Relaxed structures from a DFT study of Hf(NEtMe)4 adsorbed on fluorinated rutile SnO2(110), with 4.7 terminal F and 4.7 bridging F per nm²

They can include metastable forms and reference structures, such as a clean host or a free molecule. Learned potentials proposed many of the starting structures, and made any amorphous part.

A slab (C12F32H32HfN4O112Sn64), relaxed in r2SCAN+rVV10 with the first 104 atoms held:
257
Lattice="14.4465 0 0 -6.2327 11.8843 0 0 0 38" pbc="T T F"
F 0.001 -0.001 5
F 2.834 1.485 5
F 5.666 2.97 5
F 8.499 4.456 5
F -3.115 5.941 5
F -0.283 7.427 5
F 2.55 8.912 5
F 5.382 10.398 5
F 7.221 0.004 5.769
F 10.053 1.489 5.769
F -1.56 2.974 5.769
F 1.272 4.46 5.769
F 4.104 5.946 5.769
F 6.937 7.431 5.769
F -4.677 8.917 5.769
F -1.844 10.402 5.769
Sn -0.003 0.004 6.896
Sn 2.83 1.49 6.896
Sn 5.662 2.975 6.896
Sn 8.495 4.461 6.896
Sn -3.119 5.946 6.896
Sn -0.287 7.432 6.896
Sn 2.546 8.918 6.896
Sn 5.378 10.403 6.896
O 12.404 0.45 7.004
O 4.869 1.046 7.01
O 0.79 1.935 7.004
O 7.701 2.531 7.01
O 3.623 3.421 7.004
O 10.534 4.017 7.01
O 6.455 4.906 7.004
O -1.08 5.502 7.01
O 9.288 6.392 7.004
O 1.752 6.988 7.01
O -2.326 7.877 7.004
O 4.585 8.473 7.01
O 0.506 9.363 7.004
O 7.417 9.959 7.01
O 3.339 10.848 7.004
O -4.197 11.444 7.01
Sn 8.637 0.747 7.099
Sn 11.469 2.233 7.099
Sn -0.145 3.718 7.099
Sn 2.688 5.204 7.099
Sn 5.52 6.689 7.099
Sn 8.353 8.175 7.099
Sn -3.261 9.661 7.099
Sn -0.429 11.146 7.099
O 7.22 0.006 8.351
O 10.052 1.491 8.351
O -1.562 2.977 8.351
O 1.271 4.463 8.351
O 4.103 5.948 8.351
O 6.936 7.434 8.351
O -4.678 8.919 8.351
O -1.845 10.405 8.351
O -0.003 0.005 8.982
O 2.829 1.491 8.982
O 5.662 2.977 8.982
O 8.494 4.462 8.982
O -3.12 5.948 8.982
O -0.287 7.433 8.982
O 2.546 8.919 8.982
O 5.378 10.404 8.982
Sn 1.414 0.747 10.277
Sn 4.246 2.232 10.277
Sn 7.079 3.718 10.277
Sn 9.912 5.204 10.277
Sn -1.702 6.689 10.277
Sn 1.13 8.175 10.277
Sn 3.963 9.66 10.277
Sn 6.795 11.146 10.277
Sn 7.221 0.004 10.414
O 5.2 0.414 10.362
O 12.073 1.081 10.362
Sn 10.053 1.49 10.414
O 8.033 1.899 10.362
O 0.459 2.567 10.362
Sn -1.561 2.976 10.414
O 10.865 3.385 10.362
O 3.292 4.052 10.362
Sn 1.272 4.461 10.414
O -0.749 4.87 10.362
O 6.125 5.538 10.362
Sn 4.104 5.947 10.414
O 2.084 6.356 10.362
O 8.957 7.024 10.362
Sn 6.937 7.432 10.414
O 4.916 7.842 10.362
O -2.657 8.509 10.362
Sn -4.677 8.918 10.414
O 7.749 9.327 10.362
O 0.176 9.995 10.362
Sn -1.845 10.403 10.414
O -3.865 10.813 10.362
O 3.008 11.48 10.362
O -0.003 0.005 11.594
O 2.83 1.49 11.594
O 5.662 2.976 11.594
O 8.495 4.461 11.594
O -3.119 5.947 11.594
O -0.286 7.433 11.594
O 2.546 8.918 11.594
O 5.378 10.404 11.594
O 7.231 0.009 12.457
O 10.065 1.495 12.471
O 12.884 2.975 12.474
O 1.272 4.46 12.469
O 4.102 5.948 12.469
O 6.938 7.432 12.472
O 9.759 8.913 12.469
O -1.852 10.4 12.456
Sn -0.003 0.003 13.631
Sn 2.828 1.49 13.621
Sn 5.667 2.977 13.621
Sn 8.497 4.463 13.632
Sn 11.327 5.945 13.635
Sn -0.291 7.431 13.621
Sn 2.548 8.918 13.616
Sn 5.381 10.406 13.627
O 12.426 0.415 13.728
O 4.852 1.079 13.715
O 0.81 1.896 13.73
O 7.688 2.567 13.716
O 3.646 3.381 13.737
O 10.515 4.052 13.733
O 6.477 4.869 13.729
O -1.101 5.538 13.728
O 9.309 6.357 13.732
O 1.728 7.026 13.736
O -2.312 7.842 13.715
O 4.568 8.513 13.728
O 0.523 9.328 13.714
O 7.4 9.994 13.727
O 3.359 10.816 13.719
Sn -0.426 11.147 13.733
O -4.214 11.477 13.718
Sn 8.649 0.754 13.764
Sn 11.472 2.235 13.796
Sn -0.146 3.717 13.783
Sn 2.687 5.203 13.781
Sn 5.521 6.691 13.781
Sn 8.351 8.174 13.792
Sn -3.271 9.655 13.759
O 7.214 0.009 15.071
O 10.042 1.483 15.123
O -1.562 2.978 15.116
O 1.27 4.458 15.101
O 4.105 5.947 15.099
O 6.939 7.429 15.111
O -4.664 8.927 15.118
O -1.836 10.403 15.068
O 2.84 1.457 15.712
O 5.691 2.948 15.712
O 8.504 4.449 15.732
O -3.124 5.961 15.738
O -0.323 7.456 15.716
O 2.535 8.943 15.698
O 5.377 10.429 15.722
O -6.225 11.868 15.73
Sn 4.243 2.244 16.917
Sn 1.13 8.158 16.908
Sn 3.967 9.657 16.93
Sn 1.412 0.747 16.958
Sn 7.079 3.727 16.964
Sn 9.911 5.205 16.982
Sn -1.703 6.683 16.981
Sn 6.796 11.147 16.98
Sn 7.217 0.013 17.105
O 12.086 1.042 17.139
O 0.483 2.529 17.111
O 3.315 4.019 17.099
O -0.761 4.908 17.129
O 6.135 5.501 17.124
O 2.059 6.385 17.091
O 8.981 6.996 17.142
O 4.894 7.878 17.099
O 7.735 9.365 17.129
O 0.209 9.973 17.138
Sn -1.829 10.398 17.097
O 5.186 0.44 17.158
Sn 10.056 1.488 17.203
O 7.991 1.914 17.186
Sn -1.558 2.976 17.193
O 10.839 3.413 17.152
Sn 1.274 4.456 17.177
Sn 4.101 5.951 17.173
Sn 6.935 7.433 17.187
O -2.613 8.498 17.189
Sn -4.68 8.922 17.192
O -3.834 10.859 17.188
O 2.986 11.43 17.18
F 0.019 0.001 18.334
F 2.848 1.498 18.311
F 5.638 2.966 18.304
F 8.485 4.453 18.334
F -3.116 5.96 18.343
F -0.268 7.464 18.326
F 2.534 8.886 18.269
F 5.354 10.398 18.323
F 9.97 1.392 19.132
F -1.549 2.963 19.11
F 1.32 4.452 19.1
F 4.055 5.982 19.099
F 6.912 7.446 19.105
F -4.623 8.995 19.12
F -1.525 10.433 19.149
F 0.793 11.847 19.205
H 2.972 10.929 20.022
H 3.674 2.473 20.226
H 1.96 7.644 20.185
H -2.436 8.739 20.188
H 3.59 9.281 20.358
H -3.436 11.083 20.374
H 6.318 2.309 20.511
H 2.148 0.841 20.677
C 2.909 10.067 20.689
N 1.547 9.588 20.789
Hf -0.271 10.962 20.84
N 4.236 0.633 20.93
H 5.479 3.801 20.914
C 2.89 0.099 20.981
H 0.424 7.859 21.042
C 1.471 8.157 21.023
C 4.239 2.072 21.081
C 5.588 2.751 21.189
C -2.313 8.598 21.256
H 8.52 0.628 21.386
H -2.004 7.559 21.437
H -3.302 8.729 21.707
H 3.251 10.398 21.675
N -1.331 9.525 21.816
H 3.603 2.324 21.944
H -3.558 11.693 22.019
H 5.982 2.704 22.201
H 3.26 7.878 22.238
C 2.184 7.722 22.308
N 6.774 0.101 22.418
C 8.065 0.785 22.366
H 7.909 1.869 22.448
H 2.009 6.656 22.453
H -0.664 8.092 23.19
H 1.801 8.263 23.173
C -1.006 9.139 23.19
H 10.024 0.744 23.272
C 9.026 0.354 23.474
H -0.163 9.737 23.541
H 5.021 0.057 23.575
H 2.853 11.15 23.55
C 6.061 0.376 23.651
H 6.072 1.45 23.88
H -2.971 8.569 23.938
C -2.167 9.267 24.171
H -2.583 10.277 24.16
H 8.708 0.735 24.446
H 0.27 11.743 24.512
H -1.824 9.052 25.185

The free adsorbate (C12H32HfN4), relaxed in r2SCAN+rVV10:
49
C12H32HfN4
Hf -0.335 0.202 -0.27
C -1.368 -0.009 3.557
C -1.724 -0.522 2.165
N -1.772 0.498 1.128
C -2.826 1.471 1.298
H -0.404 0.503 3.539
H -2.12 0.69 3.927
H -1.307 -0.836 4.267
H -2.683 -1.064 2.208
H -0.972 -1.276 1.875
H -2.866 2.125 0.425
H -3.808 0.986 1.402
H -2.684 2.108 2.182
C 2.998 -1.454 1.382
C 2.647 -0.425 0.31
N 1.494 0.399 0.631
C 1.776 1.398 1.641
H 3.232 -0.978 2.335
H 3.867 -2.046 1.084
H 2.157 -2.133 1.539
H 3.523 0.217 0.12
H 2.452 -0.957 -0.628
H 2.089 0.965 2.602
H 0.885 1.999 1.842
H 2.575 2.085 1.317
C -0.704 -3.948 -0.256
C -1.416 -2.729 -0.835
N -0.535 -1.62 -1.147
C 0.331 -1.858 -2.288
H -0.171 -3.678 0.659
H 0.021 -4.363 -0.958
H -1.421 -4.736 -0.016
H -1.968 -3.029 -1.741
H -2.166 -2.379 -0.119
H 0.884 -0.945 -2.544
H -0.248 -2.139 -3.18
H 1.078 -2.644 -2.112
C 1.465 3.143 -2.122
C 0.116 2.952 -1.433
N -0.503 1.658 -1.679
C -1.056 1.523 -3.011
H 1.884 4.126 -1.893
H 1.377 3.065 -3.206
H 2.166 2.379 -1.778
H -0.574 3.755 -1.737
H 0.259 3.074 -0.351
H -0.298 1.606 -3.802
H -1.816 2.293 -3.207
H -1.537 0.549 -3.122

A slab (F32O112Sn64), relaxed in r2SCAN+rVV10 with the first 104 atoms held:
208
Lattice="14.4465 0 0 -6.2327 11.8843 0 0 0 31" pbc="T T F"
F 0.001 -0.001 5
F 2.834 1.485 5
F 5.666 2.97 5
F 8.499 4.456 5
F -3.115 5.941 5
F -0.283 7.427 5
F 2.55 8.912 5
F 5.382 10.398 5
F 7.221 0.004 5.769
F 10.053 1.489 5.769
F -1.56 2.974 5.769
F 1.272 4.46 5.769
F 4.104 5.946 5.769
F 6.937 7.431 5.769
F -4.677 8.917 5.769
F -1.844 10.402 5.769
Sn -0.003 0.004 6.896
Sn 2.83 1.49 6.896
Sn 5.662 2.975 6.896
Sn 8.495 4.461 6.896
Sn -3.119 5.946 6.896
Sn -0.287 7.432 6.896
Sn 2.546 8.918 6.896
Sn 5.378 10.403 6.896
O 12.404 0.45 7.004
O 4.869 1.046 7.01
O 0.79 1.935 7.004
O 7.701 2.531 7.01
O 3.623 3.421 7.004
O 10.534 4.017 7.01
O 6.455 4.906 7.004
O -1.08 5.502 7.01
O 9.288 6.392 7.004
O 1.752 6.988 7.01
O -2.326 7.877 7.004
O 4.585 8.473 7.01
O 0.506 9.363 7.004
O 7.417 9.959 7.01
O 3.339 10.848 7.004
O -4.197 11.444 7.01
Sn 8.637 0.747 7.099
Sn 11.469 2.233 7.099
Sn -0.145 3.718 7.099
Sn 2.688 5.204 7.099
Sn 5.52 6.689 7.099
Sn 8.353 8.175 7.099
Sn -3.261 9.661 7.099
Sn -0.429 11.146 7.099
O 7.22 0.006 8.351
O 10.052 1.491 8.351
O -1.562 2.977 8.351
O 1.271 4.463 8.351
O 4.103 5.948 8.351
O 6.936 7.434 8.351
O -4.678 8.919 8.351
O -1.845 10.405 8.351
O -0.003 0.005 8.982
O 2.829 1.491 8.982
O 5.662 2.977 8.982
O 8.494 4.462 8.982
O -3.12 5.948 8.982
O -0.287 7.433 8.982
O 2.546 8.919 8.982
O 5.378 10.404 8.982
Sn 1.414 0.747 10.277
Sn 4.246 2.232 10.277
Sn 7.079 3.718 10.277
Sn 9.912 5.204 10.277
Sn -1.702 6.689 10.277
Sn 1.13 8.175 10.277
Sn 3.963 9.66 10.277
Sn 6.795 11.146 10.277
Sn 7.221 0.004 10.414
O 5.2 0.414 10.362
O 12.073 1.081 10.362
Sn 10.053 1.49 10.414
O 8.033 1.899 10.362
O 0.459 2.567 10.362
Sn -1.561 2.976 10.414
O 10.865 3.385 10.362
O 3.292 4.052 10.362
Sn 1.272 4.461 10.414
O -0.749 4.87 10.362
O 6.125 5.538 10.362
Sn 4.104 5.947 10.414
O 2.084 6.356 10.362
O 8.957 7.024 10.362
Sn 6.937 7.432 10.414
O 4.916 7.842 10.362
O -2.657 8.509 10.362
Sn -4.677 8.918 10.414
O 7.749 9.327 10.362
O 0.176 9.995 10.362
Sn -1.845 10.403 10.414
O -3.865 10.813 10.362
O 3.008 11.48 10.362
O -0.003 0.005 11.594
O 2.83 1.49 11.594
O 5.662 2.976 11.594
O 8.495 4.461 11.594
O -3.119 5.947 11.594
O -0.286 7.433 11.594
O 2.546 8.918 11.594
O 5.378 10.404 11.594
O 7.221 0.005 12.453
O 10.053 1.491 12.453
O -1.56 2.977 12.453
O 1.271 4.462 12.453
O 4.105 5.948 12.453
O 6.936 7.433 12.453
O -4.676 8.919 12.453
O -1.845 10.404 12.453
Sn -0.002 0.005 13.632
Sn 2.831 1.49 13.632
Sn 5.663 2.976 13.632
Sn 8.496 4.461 13.632
Sn -3.119 5.947 13.632
Sn -0.286 7.433 13.632
Sn 2.546 8.918 13.632
Sn 5.379 10.404 13.632
O 12.424 0.414 13.684
O 4.851 1.082 13.684
O 0.81 1.899 13.683
O 7.683 2.567 13.685
O 3.643 3.385 13.683
O 10.516 4.053 13.685
O 6.475 4.871 13.684
O -1.098 5.538 13.685
O 9.308 6.356 13.683
O 1.735 7.024 13.684
O -2.306 7.842 13.684
O 4.567 8.509 13.685
O 0.527 9.327 13.683
O 7.399 9.995 13.684
O 3.359 10.813 13.684
O -4.215 11.48 13.685
Sn 8.637 0.748 13.772
Sn 11.47 2.233 13.77
Sn -0.144 3.719 13.771
Sn 2.689 5.204 13.77
Sn 5.521 6.69 13.772
Sn 8.354 8.175 13.77
Sn -3.26 9.661 13.772
Sn -0.428 11.146 13.769
O 7.222 0.003 15.065
O 10.055 1.49 15.066
O -1.56 2.975 15.065
O 1.273 4.462 15.064
O 4.105 5.946 15.065
O 6.938 7.432 15.065
O -4.677 8.917 15.064
O -1.843 10.403 15.064
O -0.003 0.006 15.695
O 2.831 1.492 15.694
O 5.662 2.978 15.695
O 8.495 4.463 15.695
O -3.12 5.95 15.695
O -0.287 7.435 15.695
O 2.546 8.92 15.695
O 5.379 10.405 15.695
Sn 1.415 0.747 16.946
Sn 4.248 2.232 16.948
Sn 7.08 3.718 16.947
Sn 9.912 5.203 16.948
Sn -1.701 6.689 16.946
Sn 1.131 8.175 16.948
Sn 3.964 9.66 16.947
Sn 6.796 11.146 16.948
O 5.183 0.449 17.038
O 12.093 1.045 17.045
O 8.015 1.934 17.037
O 0.48 2.53 17.04
O 10.849 3.42 17.04
O 3.312 4.016 17.043
O -0.766 4.906 17.037
O 6.145 5.502 17.043
O 2.066 6.391 17.039
O 8.977 6.987 17.044
O 4.899 7.877 17.038
O -2.637 8.473 17.041
O 7.732 9.362 17.038
O 0.196 9.958 17.044
O -3.882 10.847 17.036
O 3.028 11.444 17.043
Sn 7.222 0.004 17.151
Sn 10.054 1.49 17.151
Sn -1.559 2.975 17.151
Sn 1.273 4.461 17.15
Sn 4.106 5.947 17.151
Sn 6.938 7.432 17.151
Sn -4.676 8.917 17.151
Sn -1.843 10.403 17.151
F 0 0.003 18.276
F 2.832 1.489 18.276
F 5.665 2.975 18.277
F 8.496 4.46 18.277
F -3.118 5.946 18.277
F -0.285 7.431 18.277
F 2.548 8.917 18.277
F 5.38 10.402 18.277
F 7.216 0.013 19.048
F 10.05 1.497 19.049
F -1.555 2.982 19.048
F 1.269 4.467 19.047
F 4.102 5.953 19.048
F 6.935 7.44 19.048
F -4.679 8.926 19.048
F -1.849 10.411 19.048
